Calculated properties

| Compound | Symmetry | Case | Method | Remark | Result |
|---|---|---|---|---|---|
| Ga dangling bond (backed by three N) with added F near the interface of SiO2 on the polar faces of GaN | - | 0.7 Å deep in GaN, interface 1, Ga-face (0001) GaN/SiO2 | HSE06 | one site in one model; shallow levels aren't counted; a lower structure may be missing | stable charge state across the GaN band gap 0.00 e |
| Ir(111), with a quarter layer of O in fcc hollows (2×2) | - | surface Ir atom (bonded to 9 Ir, and to N of the adsorbate; 1.0 Å below the adsorbate-free surface's top heavy atom) beside intact adsorbed NO, coverage 0.98 per nm² | r²SCAN+rVV10 | - | minimum bond distance r_min(Ir–Ir) 2.75 Å; Ir-Ir bond length (max) 2.87 Å; Ir–N bond length to the adsorbate 1.76 Å |
| gaseous [MnBr2]2 | - | - | r²SCAN-D4//PBE0-D3(BJ) | a ground state's spin is unsure | energy of the undecet relative to the singlet 10.5 kJ/mol |
| hydrogenated amorphous silicon nitride (SiN:H) with 20% H (modelled as Si44N62H26) | - | reaction Si-H + H2 → Si-H + H2 of one molecule with one Si-H bond, at one 1.49 Å bond picked for a low transition state, with the attacked Si bonded to 1 H and 3 N, and the leaving H to 1 Si | PBE0-D3(BJ) on r²SCAN+rVV10 geometries | barely checked against measurements; the glass is a bond-switching model; other bonds change too; probably about 0.2 eV too low, to judge by coupled cluster on molecules | energy of the activated complex relative to the free gas and the bare glass 2.06 eV; transition-state energy above the molecule's lowest state beside the bond 2.15 eV |
| near-interface O vacancy in a-Al2O3/β-Ga2O3(-201) | - | 0.7 Å into the amorphous Al2O3 from interface 2, total charge +1, reaction: H in the O vacancy → the vacancy + H on a nearby anion | HSE06 | one path at one site in one model; not checked against measurements | ΔE‡ (forward) 2.42 eV |
| gas-phase reaction Co(iPr-dad)2 → Co(CH3CH(CH3)NCHCHNCHCH3)(iPr-dad) + CH3 | - | iPr-dad: 1,4-diisopropyl-1,4-diazabutadiene | ωB97M-V//PBE0-D3(BJ) | not checked against measurements; spin-contaminated | heat of reaction, ΔH, at 298 K 222.3 kJ mol⁻¹ |
| [CrO2Cl(OH)]⁰(aq) | - | tetrahedral, S = 0 | ωB97M-V/SMD//B3LYP-D4 with no outer waters | - | Cr–Cl Wiberg BO 0.76; smallest Cr–O Wiberg index among the oxo groups 1.83; WBI_max(Cr=O) 1.84; WBI(Cr–OH) 0.94 |
| B1 Cu1 Ir1 | Fdd2 | crystal structure from r2SCAN, cell edges c, a, b in order of increasing length | r2SCAN | - | (ρ₀λ)_a, constant mean free path 47.1 ×10⁻¹⁶ Ω m²; ρλ along the b axis at constant λ 37.6 ×10⁻¹⁶ Ω m²; resistivity–mean free path product for transport along c, constant-λ approximation 31.9 ×10⁻¹⁶ Ω m²; ρ0λ from the directionally averaged conductivity in the constant-mean-free-path approximation 37.9 ×10⁻¹⁶ Ω m² |
| Au cluster with 6 atoms on W(110) | - | lowest-lying isomer found, unreacted with the support | r²SCAN+rVV10 | this method missed its lab check; a larger cell may hold a lower, longer shape | cluster binding energy per atom vs. separated adatoms on the surface (positive = bound) 0.06 eV; adatom detachment energy (one atom, final state an isolated adatom) 0.14 eV; energy per metal atom referenced to the bulk phase of the metal -0.45 eV; per-atom atomisation energy of the adsorbed cluster into gas-phase atoms, leaving the clean slab 4.27 eV; ΔE of fission into supported clusters of size 4 and 2 0.14 eV; ΔE of fission into supported clusters of size 3 and 3 0.20 eV |
| a-SiO2 with an OH site density of 4.1 sites/nm² | - | reaction O-H* + APTES → O-Si(OEt)2(C3H8N)* + EtOH (APTES = (3-aminopropyl)triethoxysilane), 1.45 nm² supercell, gas pressure 10 Pa | transition-state theory on HSE06-D3(BJ)//r²SCAN+rVV10 | r2SCAN+rVV10 missed its lab check on sticking probabilities; a lower path may exist; one patch of a glass that a learned potential made; the slab has a lower form; with estimated vibrations | activation energy for reaction out of the adsorbed state from the Arrhenius equation at 250 °C 1.25 eV; common logarithm of the forward reaction rate coefficient (per second, from the adsorbed state) at 250 °C 0.8; log10 of the rate constant of the reverse reaction in s⁻¹ at 250 °C 5.4; log10 of the reactive sticking coefficient at 250 °C -4.2 |
| the reaction SiBr3CH3* → SiBr2CH3* + Br* on Si-terminated TiSi(210) (axes b < c < a) | - | - | r²SCAN+rVV10//rev-vdW-DF2 | not checked against measurements | reaction energy relative to isolated adsorbed species, without coadsorbate interactions -1.56 eV |
| third transition state in the aqueous cleavage of the Si-Si bond of SiH2(OH)-Si(SiH3)(GeH3)2 (a cluster model of SiGe) by HF2⁻ | - | 3 further explicit waters, etchant at 1 mol/L, associative path; at this point: H transfer | ωB97M-V/SMD//B3LYP-D4 | - | IAO atomic charge at the Si centre 1.43 e; q_IAO(leaving Si) -0.27 e |
| m-HfO2 | - | O interstitial (O_i), M_tot = 0 μ_B at q = +2, M_tot = 1 μ_B at q = +1 | HISS | a lower electronic state was found; such values missed their lab check | lattice relaxation energy in charge state +2, starting from the relaxed structure of charge state +1 2.26 eV; dimensionless Huang–Rhys coupling constant S for the defect relaxing in charge state +2 from its charge +1 geometry 38; effective phonon frequency ħΩ for charge state +2 in the +2/+1 configuration coordinate diagram 57 meV; lattice relaxation energy in charge state +1, starting from the relaxed structure of charge state +2 4.55 eV; dimensionless Huang–Rhys coupling constant S for the defect relaxing in charge state +1 from its charge +2 geometry 160; effective phonon frequency ħΩ for charge state +1 in the +2/+1 configuration coordinate diagram 28 meV |
| substitutional P at a lattice site 4.0 Å below the ferromagnetic Co(0001) surface | - | - | rev-vdW-DF2 | this method missed its lab check on pure metals | substitution energy of P for Co (P referenced to gas-phase PH3 minus 3/2 H2, Co to ferromagnetic bulk Co) -0.88 eV |
| one excess H2O in molecular or dissociated (2 OH) form in a-InGaZnO (In/Ga/Zn = 1/1/2) | - | - | DD-PBE0 | a learned potential made the glass; not checked against measurements, and a related check on crystals missed | standard deviation over sites beside voids of the energy as two hydroxyls less that as the whole molecule 0.33 eV |
| Ru(Me-amd)2(CO)2 adsorbed on Ru(10-15) | - | Me-amd: N,N'-dimethylacetamidinate | RPBE//rev-vdW-DF2 | the same calculation in rev-vdW-DF2 missed its lab check on binding energies; some starts fell apart, so it may be short-lived | Gibbs free energy change on adsorption (harmonic) at 200 °C and 10 Pa 0.15 eV; Gibbs free energy change on adsorption (harmonic) at 300 °C and 10 Pa 0.58 eV; Gibbs free energy change on adsorption (harmonic) at 400 °C and 10 Pa 1.01 eV |